First-principles data

hybrid DFT (HSE06) predicts that Cs3AcV2S8 (space group P-3m1) has a calculated least direct gap of 2.33 eV, a calculated band gap with spin-orbit coupling of 2.25 eV and a calculated least direct gap with spin-orbit coupling of 2.31 eV.
hybrid DFT (HSE06) predicts that Bi2CuPaS6 (space group R3) has a calculated least direct gap of 2.35 eV, a calculated band gap with spin-orbit coupling of 1.41 eV and a calculated least direct gap with spin-orbit coupling of 1.52 eV.
hybrid DFT (HSE06) gives rock-salt PoSr a calculated least direct gap of 2.41 eV, a calculated band gap with spin-orbit coupling of 1.37 eV and a calculated least direct gap with spin-orbit coupling of 1.58 eV.
hybrid DFT (HSE06) predicts that Cs2NbCl6 (space group I4/mmm) has a calculated least direct gap of 1.64 eV.
hybrid DFT (HSE06) gives CsLiPbS2 (space group C2/m) a calculated least direct gap of 2.65 eV, a calculated band gap with spin-orbit coupling of 2.42 eV and a calculated least direct gap with spin-orbit coupling of 2.45 eV.
hybrid DFT (HSE06) gives triclinic AgF₆Pd (space group P1̄) a calculated least direct gap of 2.37 eV.
hybrid DFT (HSE06) predicts that monoclinic C₁₀H₁₀CdCl₄N₂ (space group C2/c) has a calculated least direct gap of 2.97 eV and a calculated band gap with spin-orbit coupling of 2.93 eV.
hybrid DFT (HSE06) gives triclinic Br₆FePbTl₂ (space group P1̄) a calculated least direct gap of 3.50 eV and a calculated band gap with spin-orbit coupling of 3.22 eV.
hybrid DFT (HSE06) predicts that orthorhombic ordered Mg₀.₅Zn₀.₅Te (space group Pna2₁) has a calculated least direct gap of 2.84 eV, a calculated band gap with spin-orbit coupling of 2.54 eV and a calculated least direct gap with spin-orbit coupling of 2.54 eV.
hybrid DFT (HSE06) gives hexagonal BaCaN₃Re (space group P6₃/mmc) a calculated least direct gap of 3.61 eV, a calculated band gap with spin-orbit coupling of 3.32 eV and a calculated least direct gap with spin-orbit coupling of 3.55 eV.
hybrid DFT (HSE06) gives orthorhombic InS₆Y₃ (space group Cmc2₁) a calculated least direct gap of 3.17 eV and a calculated band gap with spin-orbit coupling of 3.01 eV.
hybrid DFT (HSE06) gives monoclinic F₈PdTl₂ (space group C2/m) a calculated least direct gap of 1.80 eV.
r2SCAN+U+rVV10 predicts that rhombohedral Cl₆K₂MgMn (space group R3̄m) has a calculated least direct gap of 4.39 eV.
hybrid DFT (HSE06) gives rhombohedral BrOPa (space group R3̄m) a calculated least direct gap of 1.06 eV.
DFT (r2SCAN) predicts that triclinic O₇V₂Zn₂ (space group P1̄) has a calculated least direct gap of 2.57 eV.
hybrid DFT (HSE06) predicts that Ag2MnF5 (space group C2/c) has a calculated least direct gap of 3.69 eV.